| Crystal | Symmetry | Case | Method | Result |
|---|---|---|---|---|
| ordered ZnTe0.75Se0.25 | P-43m, cubic | - | r2SCAN | modulus of elasticity in shear 26 GPa; elastic modulus 68 GPa |
| delta-WN | P-6m2, hexagonal | - | r2SCAN | magnetic moment per atom 0.0 μB/atom |
| LaCu4Ag | Cmmm | - | r2SCAN | theoretical density 8.34 g/cm3; formation energy ΔE_cp relative to the most competing phases 31 meV per atom; atomization energy per atom 3.86 eV/atom; Fermi-level density of states 0.61 per eV per atom |
| CoY4Se3 | P2/c, monoclinic | (121) surface | RPBE | E_ads(H) from RPBE -1.00 eV; adsorption energy of OH calculated with the RPBE functional -1.64 eV; relative adsorption energy E_ad(H) − E_ad(OH) at the RPBE level 0.64 eV |
| Mn2La3Sb3O14 | R-3m, rhombohedral | O_i | r2SCAN+U | single-atom oxygen binding energy in the host -0.58 eV; excess volume of the cell with one added O atom over the pristine cell -3.3 Å^3; change in total cell magnetisation on addition of one oxygen atom 0.00 Bohr magnetons; unsigned volume change induced by one extra oxygen atom 3.34 Å^3 |
| ZrZnN2 | Pna2_1, orthorhombic | - | r2SCAN | modulus of elasticity in shear 44 GPa; elastic modulus 120 GPa |
| ScSeS | P-1, triclinic | - | HSE06 | computed minimum direct band gap 1.99 eV; computed band gap including spin-orbit coupling 1.93 eV |
| LaTl3O6 | Ia-3, cubic | - | r2SCAN | theoretical density 8.88 g/cm3; formation energy ΔE_cp relative to the most competing phases 79 meV per atom; atomization energy per atom 4.15 eV/atom |
| Zr8O2N3 | C2/m | - | HSE06 | computed E_g 0.0 eV |
| ordered inverse spinel In2MgO4 | P4_122, tetragonal | - | r2SCAN, of the electrons alone, at long wavelengths | linear birefringence 0.002; index of refraction 2.004 |
| ZnCs4O3 | P2_1/c, monoclinic | - | r2SCAN | cell volume per atom 27 Å³ per atom |
| Ba4Nb2O9 | P321 | - | HSEsol | computed E_g 5.3 eV |
| TmSb15Br48 | Cm, monoclinic | (11-1) surface | r2SCAN+rVV10 | surface energy γ 0.2 J m⁻² |
| GaRh3Sc2 | P-3m1, trigonal | - | r2SCAN | mean E_vac for a set of vacancies 1.51 eV |
| Nb2OF8 | C2/m | - | r2SCAN | cell volume per atom 14 Å³ per atom |
| InHgBa3 | Cmcm, orthorhombic | - | r2SCAN+rVV10 | magnetic moment per atom 0.0 μB/atom |